Calculated properties

crystal & symmetry & theory & result \\
\hline
hexagonal Au$_2$IrMg$_3$La$_3$ & P$\bar{6}$2m, No. 189 & DFT (r2SCAN) & EFG V$_{zz}$ (Ir) -10.9 ×10²¹ V/m²; asymmetry parameter of the electric field gradient at Ir 0.00; magnitude of the Ir quadrupole coupling constant 214 MHz; highest-frequency Ir NQR line 107 MHz \\
orthorhombic AlRhPt$_2$ & Cmmm, No. 65 & DFT (r2SCAN) & EFG V$_{zz}$ (Pt) 11.3 ×10²¹ V/m²; asymmetry parameter of the electric field gradient at Pt 0.84 \\
monoclinic ZnHgP$_2$O$_7$ & C2, No. 5 & DFT (r2SCAN) & EFG V$_{zz}$ (Hg) 33.8 ×10²¹ V/m²; asymmetry parameter of the electric field gradient at Hg 0.22; magnitude of the Hg quadrupole coupling constant 317 MHz; highest-frequency Hg NQR line 160 MHz \\
monoclinic MgAuSe$_2$O$_6$ & C2/m, No. 12 & DFT (r2SCAN) & EFG V$_{zz}$ (Au) 22.5 ×10²¹ V/m²; asymmetry parameter of the electric field gradient at Au 0.25 \\